When an O vacancy (charge +1; the missing O was bonded to 2 Ga and 2 Zn; nearest metals Ga at 1.8 Å, Ga at 2.0 Å, Zn at 2.5 Å, Zn at 2.5 Å and Zn at 2.8 Å) in non-crystalline Ga-Zn oxide of metal composition Ga:Zn = 2:1 is calculated with hybrid DFT (HSE06) (remark: not checked against measurements; a learned potential made the glass), the energy relative to the mean of the two neighbouring charge states (positive if this form is never stable) is 0.72 eV.
When an adsorbed antimony cluster of 6 atoms on clean monoclinic HfO₂(-111) (lowest-energy 3D or upright configuration) is calculated with r2SCAN+rVV10, the shortest Sb-Sb distance within the cluster is 2.81 Å, the shortest distance to a surface O atom is 2.02 Å, the net Bader charge on the cluster is 0.19 e, the net Hirshfeld spin moment on the cluster is 0.0 μB and the adhesion energy against the free cluster frozen in this shape (positive if bound) is 3.05 eV.
When an In atom (neighbours O at 2.08, 2.16, 2.17 and 2.20 Å; nearest metal In at 2.93 Å; 2.22 Å from the defect) with the most spin in its sphere at an O vacancy (charge +1; the missing O was bonded to 1 In and 2 Zn; nearest metals Zn at 2.0 Å, In at 2.2 Å, Zn at 2.9 Å, Ga at 3.1 Å and Ga at 3.3 Å) in a-InGaZnO₄ at a low density of 5.24 g/cm³ is calculated with LAK on r2SCAN geometries (remark: a learned potential made the glass; it may ionize in a larger cell; this form is never the stable one in HSE06), the net s spin on the atom (in its PAW sphere) is 0.116 electrons, the net p spin on the atom (in its PAW sphere) is 0.043 electrons and the net d spin on the atom (in its PAW sphere) is 0.003 electrons.
We ran ωB97X-D3(BJ) on gaseous AlFCl2 (name: dichlorofluoroaluminium) and found that its harmonic wavenumber (mode 1 of 6 in ascending order) is 151 cm-1, its harmonic wavenumber (mode 2 of 6 in ascending order) is 201 cm-1, its harmonic wavenumber (mode 3 of 6 in ascending order) is 235 cm-1, its harmonic wavenumber (mode 4 of 6 in ascending order) is 446 cm-1, its harmonic wavenumber (mode 5 of 6 in ascending order) is 646 cm-1 and its harmonic wavenumber (mode 6 of 6 in ascending order) is 889 cm-1.
When orthorhombic NiHfGe (Pnma) (at the r2SCAN equilibrium geometry, lattice constants ordered b < a < c) is calculated with DFT (r2SCAN), the ballistic conductance per area (across the (001) plane) is 0.0611 ×10¹⁵ S/m², the ballistic conductance per area (across the (100) plane) is 0.0442 ×10¹⁵ S/m², the ballistic conductance per area (across the (010) plane) is 0.0775 ×10¹⁵ S/m², the ballistic conductance per area (across the (110) plane) is 0.0720 ×10¹⁵ S/m², the ballistic conductance per area (across the (101) plane) is 0.0573 ×10¹⁵ S/m² and the ballistic conductance per area (across the (011) plane) is 0.0750 ×10¹⁵ S/m².
We ran DFT (r2SCAN) on ytterbium-doped GaN, hexagonal BN-like polymorph with planarity enforced, 4.17% cation-site doping (fully relaxed, single Ga₄₆Yb₂N₄₈ SQS) (remark: not checked against measurements) and found that its lattice constant a is 3.330 Å and its lattice constant c is 4.741 Å.
We ran binary-encounter-Bethe (BEB) theory on Hartree-Fock orbitals with an ωB97M-V threshold on gaseous WF3(OH) (name: trifluoro(hydroxo)tungsten) (remark: not checked against measurements; Hartree-Fock's electronic state may differ from DFT's) and found that its electron-impact ionization rate coefficient (Maxwellian electrons, kT = 2 eV) is 1.6e-16 m³/s, its electron-impact ionization rate coefficient (Maxwellian electrons, kT = 3 eV) is 1.2e-15 m³/s, its electron-impact ionization rate coefficient (Maxwellian electrons, kT = 5 eV) is 7.3e-15 m³/s and its electron-impact ionization rate coefficient (Maxwellian electrons, kT = 10 eV) is 4.3e-14 m³/s.
We ran r2SCAN+rVV10 on the reaction RuO4 → RuO3* + O* at a full inhibitor layer of N,N-dimethylaniline (bound by PhNMe2 → C8H10N* + ½ H2; 1.9 per nm²) on Ru(0001) (clean surface) (1.57 nm² periodic slab model) (remark: not checked against measurements; from a constrained structure, not a true saddle; other bonds change too; the inhibitors move aside, over an unknown barrier) and found that its transition-state energy (relative to the separated reactants) is -2.65 eV, its activation barrier (from the adsorbed state) is 0.02 eV and its shift of the transition-state energy by the inhibitor (inhibited less uninhibited surface, each at its best site) is 2.61 eV.
We ran transition-state theory on optB88-vdW//r2SCAN+rVV10 on H2 adsorbed on a full inhibitor layer of HCOOH (bound by HCOOH + NH2* → CHO2* + NH3; 4.3 per nm²) on a-Si₃N₄ slab terminated by NH₂ (4.3 nm⁻²) and NH (4.3 nm⁻²) (in-plane cell area 1.16 nm², pressure of the gas 10 Pa) (remark: r2SCAN+rVV10 missed its lab check on layers' densities and losses; one patch of a glass that a learned potential made; the slab has a lower form) and found that its log10 of the equilibrium fractional coverage by the intact molecule, ignoring reactions (250 °C) is -7.5.
When the asymmetric 70° grain boundary (-1 -4 5 14)/(3 -2 -1 0) in hcp Zn is calculated with LAK + Landauer transport (remark: the same calculation in r2SCAN missed its lab check; a lower structure may exist; may depend on the cell's size), the specific resistance is 0.840 fΩ m², the mean electron reflection probability (incident from the (-1 -4 5 14) grain) is 43.6 %, the mean electron reflection probability (incident from the (3 -2 -1 0) grain) is 34.3 % and the Landauer conductance per area is 0.4639 ×10¹⁵ S/m².
When an O atom (bonded to 4 In; 3.76 Å from the defect) at interstitial H (charge +1; as a hydroxyl; nearest metals Zn at 2.5 Å, In at 2.7 Å, In at 2.8 Å, In at 3.2 Å and In at 3.2 Å) in amorphous In-Ga-Zn-O (In:Ga:Zn = 2:1:1) is calculated with DFT (r2SCAN) (remark: not checked against measurements; a learned potential made the glass; without the cell's charged background, about 0.2 eV higher per unit of positive charge; with the core hole its sign may differ), the initial-state O 1s binding-energy shift (relative to its element's mean in the defect-free film) is 0.21 eV and the initial-state O 1s binding-energy shift (relative to the same atom without the defect) is 0.20 eV.
We ran r2SCAN+rVV10 on rescaled rev-vdW-DF2 geometries on Ge substituting for one Al atom at a depth of 2.5 Å in Al/Sc-terminated Al₃Sc(111) (remark: the same calculation in rev-vdW-DF2 missed its lab check on pure metals) and found that its substitution energy (Ge taken from solid Ge, Al returned to solid Al) is -0.12 eV and its segregation energy (from the like site 4.9 Å deep, negative if this site is favored) is -0.16 eV.
We ran r2SCAN+rVV10 on the orthorhombic antipolar polymorph of ZrO₂ with Pbca symmetry (polar-phase (111) in-plane lattice, ε_∥ = +2%, this phase in its lowest-energy epitaxial orientation) and found that its effective coordination number of Zr is 6.8, its mean bond length of Zr is 2.164 Å, its effective coordination number of O is 3.4 and its mean bond length of O is 2.163 Å.
When the C40 NbSi₂(0001)/O/C40 NbSi₂(0001) junction with 3.3 O atoms/nm² (lower layer first, close-packed rows parallel) is calculated with DFT (r2SCAN) (remark: this method missed its lab check; an idealized interface; the parted faces rebuild; it has moments that may be an artifact; a lower structure may exist), the work of separation (at the weakest cut) is 3.02 J/m².
We ran PBEsol on rescaled r2SCAN geometries on a freestanding 1.81 nm thick membrane with (111) surface orientation, made of cubic Ta (tantalum) (Im-3m) (number of atomic layers: 19, T: 300 K, transport axis: [1-21]) (remark: not checked against measurements; functionals differ widely on its moments) and found that its ballistic conductance per width is 16.8 G₀/nm, its ballistic conductance per cross-sectional area is 0.724 ×10¹⁵ S/m², its ratio to the bulk's ballistic conductance per area is 0.401 and its ratio to the bulk's conductivity (at the same constant relaxation time) is 0.159.
We ran optB88-vdW//r2SCAN+rVV10 on the reaction OH* + tBuCOOH → O2CtBu* + H2O (tBuCOOH = pivalic acid) on methylated a-SiO₂ (SiOCH model) with 2.8 Si-CH₃ and 1.4 OH per nm² (1.45 nm² periodic slab model) (remark: not checked against measurements; one patch of a glass that a learned potential made; the slab may have a lower form) and found that its reaction energy (from the separated reactants to the adsorbed products) is -0.33 eV, its reaction energy (from the separated reactants to the separated products) is -0.19 eV and its desorption energy of the gaseous product is 0.14 eV.
When the reaction Si-CH3 + HF → Si-F + CH4 of one molecule with one Si-CH3 bond in a-SiC:H with 42 at.% H (modeled as Si₄₀C₄₄H₆₀) (one representative site: d(Si–C) = 1.88 Å, attacked Si neighbors 4 C, leaving C neighbors 3 H + 1 Si, ∠Si–C–X = 106°, 108°, 120° from this bond) is calculated with r2SCAN on r2SCAN+rVV10 geometries (remark: not checked against measurements; the glass is a bond-switching model), the energy of the molecule beside the bond before it reacts (relative to the free gas and the empty glass) is -0.21 eV.
When layered hexagonal (held flat) GaN with Sc on 8.33% of the cation sites (stress-free, one quasi-random Ga44Sc4N48 cell) is calculated with r2SCAN+rVV10, the lattice constant a is 3.339 Å and the lattice constant c is 4.655 Å.
When gaseous YI (name: yttrium monoiodide) is calculated with ωB97M-V without VV10//ωB97X-D3(BJ), the dipole moment is 2.87 D.
We ran hybrid DFT (HSE06) on Hᵢ in 2H-tungsten disulfide (P6₃/mmc) (2H polytype, at the measured lattice, charge 0, Cs symmetry, local vibrational mode: the 2nd highest of 4, a bend or wag of H across its bond to S) and found that its harmonic wavenumber is 681 cm-1.
We ran rev-vdW-DF2 on the 2D heterojunction of monolayer PtSe₂ and polar α-In₂Se₃-structured monolayer Ga₂Se₃ ((1×1)/(1×1) heterostructure, polar layer lattice-matched by strain, upon switching its polarization from away from to toward PtSe₂) (remark: not checked against measurements) and found that its change in energy is 1.98 meV/Å², its change in the electrostatic potential step (vacuum above minus below) is 2.137 V and its change in the mean electrostatic potential at PtSe2's atoms relative to the polar layer's is 1.000 V.
We ran PBEsol + transition-state theory with r2SCAN vibrations on the RhSi(100) surface Si vacancy (B20, Rh/Si-terminated) (unreconstructed, termination with the lowest surface energy) (remark: the same calculation in r2SCAN missed its lab check on pure metals' adatoms) and found that its log10 of the defect's own diffusion coefficient in cm²/s at 300 °C (along the faster of two perpendicular surface axes) is -12.5, its log10 of the surface mass-transport diffusivity δD in cm³/s at 100 °C (along the faster of two perpendicular surface axes, stoichiometric crystal) is -39.1, its log10 of the surface mass-transport diffusivity δD in cm³/s at 300 °C (along the faster of two perpendicular surface axes, stoichiometric crystal) is -29.0 and its log10 of the surface mass-transport diffusivity δD in cm³/s at 400 °C (along the faster of two perpendicular surface axes, stoichiometric crystal) is -26.2.
When the transfer of one O atom from adsorbed CH₃C(O)₂CHC(CH₃)O to the Rh(111) surface to leave adsorbed acetylacetonate (acac: acetylacetonate) is calculated with r2SCAN+rVV10//rev-vdW-DF2 (remark: not checked against measurements; the slab's lower magnetic state isn't used), the reaction energy (each species adsorbed separately) is -0.98 eV.
We ran LAK on r2SCAN geometries on an In atom (bonded to 5 O; to 6 O without the defect; 3.66 Å from the defect) at interstitial H (charge +1; as a hydroxyl; nearest metals Ga at 2.5 Å, In at 2.6 Å, In at 2.6 Å, In at 2.9 Å and In at 2.9 Å) in non-crystalline In-Ga oxide of metal composition In:Ga = 1:2 (remark: such values missed their lab check, which had only other elements; a learned potential made the glass; includes a lasting rearrangement of the glass) and found that its quadrupole coupling C_Q of ¹¹⁵In is -379 MHz.
When a hydroxyl's H at interstitial H (charge -1; with two electrons trapped on metals) in amorphous In₂O₃ is calculated with DFT (r2SCAN) (remark: such values missed their lab check, which had only other elements; a learned potential made the glass; most sites may ionize in a larger cell; some sites aren't minima in HSE06; most sites include a lasting rearrangement of the glass; most sites are probably less stable than at charge +1), the size of the quadrupole coupling C_Q of ²H (mean over 16 sites) is 0.236 MHz, the size of the quadrupole coupling C_Q of ²H (lowest of 16 sites) is 0.183 MHz, the size of the quadrupole coupling C_Q of ²H (highest of 16 sites) is 0.291 MHz and the scatter (1σ) of the size of the quadrupole coupling C_Q of ²H (over 16 sites) is 0.034 MHz.
We ran harmonic transition-state theory on RPBE//rev-vdW-DF2 on the reaction Ni(CH2CHCH2)* → Ni* + CH2CHCH2* on Si-terminated NiSi2(111) (remark: the saddle is mainly another motion than the bond's breaking) and found that its log10 of the forward rate constant in s⁻¹ (200 °C) is 4.0, its log10 of the forward rate constant in s⁻¹ (300 °C) is 5.5, its log10 of the forward rate constant in s⁻¹ (400 °C) is 6.5 and its log10 of the backward rate constant in s⁻¹ (300 °C, per site at unit coverages) is 9.0.
We ran rev-vdW-DF2 on the reaction Si(CH3)(N(C(CH3)(NCH(CH3)2))(CH(CH3)2))* → SiN(C(CH3)(NCH(CH3)2))(CH(CH3)2)* + CH3* on Cu(111) and found that its C-Si distance in the transition state (breaking bond) is 2.58 Å, its magnitude of the transition state's imaginary frequency (rigid slab) is 140 cm-1, its net Bader charge on the adsorbate in the transition state is 0.16 e and its zero-point correction to the forward barrier is -0.02 eV.
We ran LAK on hexagonal NiHf₅Sb₃ (P6₃/mcm) (r2SCAN lattice parameters and atomic positions) and found that its mean Fermi velocity is 4.01 ×10⁵ m/s.
We ran RPBE on rescaled r2SCAN geometries on an added oxygen atom in amorphous Ta₅₀N₃₂O₁₈ (single cell, highest saddle point on the lowest-barrier percolation path, Ta neighbors at 1.94, 2.01 and 2.10 Å, no ZPE correction) (remark: not checked against measurements; exchange with the host's own atoms wasn't searched, and may be easier; for H in metallic glasses such barriers are mostly above the measured ones; a learned potential made the glass) and found that its activation energy of permeation (per atom, from triplet O2 gas) is -0.94 eV and its activation energy of diffusion is 2.32 eV.
When an adlayer of N(CH3)2 on Mo(111) (1.2 nm² cell) is calculated with RPBE//rev-vdW-DF2, the mean formation energy per adsorbate (0.8 per nm², against CH4(g), NH3(g) and H2(g)) is 1.78 eV, the mean formation energy per adsorbate (1.7 per nm², against CH4(g), NH3(g) and H2(g)) is 1.80 eV, the mean formation energy per adsorbate (2.5 per nm², against CH4(g), NH3(g) and H2(g)) is 1.82 eV, the mean formation energy per adsorbate (3.3 per nm², against CH4(g), NH3(g) and H2(g)) is 1.94 eV, the mean formation energy per adsorbate (4.2 per nm², against CH4(g), NH3(g) and H2(g)) is 2.04 eV and the mean formation energy per adsorbate (5.0 per nm², against CH4(g), NH3(g) and H2(g)) is 2.25 eV.
We ran r2SCAN+rVV10 on a (110)-oriented SrTiO₃/BaZrO₃ perovskite superlattice (repeat unit of 2 then 2 cation layers, unstressed, symmetry P2, pseudocubic cell with b ≥ a) (remark: not checked against measurements; the cell is polar, so this may be a frozen ferroelectric's response; its symmetry isn't settled; omits the quantum motion that keeps real SrTiO3 non-polar) and found that its ionic polarization from formal charges is 18.1 μC/cm².
When the Ti(Ga)–Oᵢ center in monoclinic gallium oxide (charge +1, at a 6-fold site of Ga and a 3-fold site of O, C1 symmetry, local vibrational mode: the only one, mainly a stretch of O-O) is calculated with PBEsol at r2SCAN's lattice (remark: its lab check passed, but had no case like this), the harmonic wavenumber is 822 cm-1.